Computed values

Calculations on K2PdS2 (Immm) with DFT (r2SCAN) yield a mean Bader basin volume (K) of 20.6 Å³, a mean Bader basin volume (Pd) of 21.4 Å³ and a mean Bader basin volume (S) of 29.1 Å³. With DFT (r2SCAN), we obtain for BaCd2Ti2O7 (Imm2) a mean Bader basin volume (Ba) of 23.1 Å³, a mean Bader basin volume (Cd) of 15.9 Å³, a mean Bader basin volume (Ti) of 7.7 Å³ and a mean Bader basin volume (O) of 14.4 Å³. Calculations on FeC4O4Br2 (C2) with r²SCAN+U+rVV10 yield a mean Bader basin volume (Fe) of 8.5 Å³, a mean Bader basin volume (C) of 9.2 Å³, a mean Bader basin volume (O) of 19.3 Å³ and a mean Bader basin volume (Br) of 37.9 Å³. With DFT (r2SCAN), we obtain for LaPt2AuSi (P4/nmm) a mean Bader basin volume (La) of 20.1 Å³, a mean Bader basin volume (Pt) of 22.9 Å³, a mean Bader basin volume (Au) of 20.8 Å³ and a mean Bader basin volume (Si) of 10.5 Å³. With r²SCAN+U, we obtain for CoPO4 (Pc) a mean Bader basin volume (Co) of 10.0 Å³, a mean Bader basin volume (P) of 2.8 Å³ and a mean Bader basin volume (O) of 18.1 Å³. With DFT (r2SCAN), we obtain for Mn4BiSb3 (Pmm2) a mean Bader basin volume (Mn) of 14.0 Å³, a mean Bader basin volume (Bi) of 31.0 Å³ and a mean Bader basin volume (Sb) of 30.5 Å³. Calculations on Hf4Ru3Pd (Pmmm) with DFT (r2SCAN) yield a mean Bader basin volume (Hf) of 13.2 Å³, a mean Bader basin volume (Ru) of 21.3 Å³ and a mean Bader basin volume (Pd) of 20.5 Å³. With DFT (r2SCAN), we obtain for Ti5In2Si2 (Cmce) a mean Bader basin volume (Ti) of 11.9 Å³, a mean Bader basin volume (In) of 27.9 Å³ and a mean Bader basin volume (Si) of 21.1 Å³. With DFT (r2SCAN), we obtain for ZnScF5 (C2/c) a mean Bader basin volume (Zn) of 9.3 Å³, a mean Bader basin volume (Sc) of 8.2 Å³ and a mean Bader basin volume (F) of 15.3 Å³. Calculations on Zr2PtCu (Amm2) with DFT (r2SCAN) yield a mean Bader basin volume (Zr) of 14.7 Å³, a mean Bader basin volume (Pt) of 25.4 Å³ and a mean Bader basin volume (Cu) of 18.9 Å³. Calculations on FeOCl-type titanium nitride iodide with r²SCAN+rVV10 yield a mean Bader basin volume (Ti) of 8.3 Å³, a mean Bader basin volume (N) of 13.7 Å³ and a mean Bader basin volume (I) of 40.4 Å³. With DFT (r2SCAN), we obtain for MgCu3Zn9 (C2/m) a mean Bader basin volume (Mg) of 6.7 Å³, a mean Bader basin volume (Cu) of 13.7 Å³ and a mean Bader basin volume (Zn) of 15.0 Å³.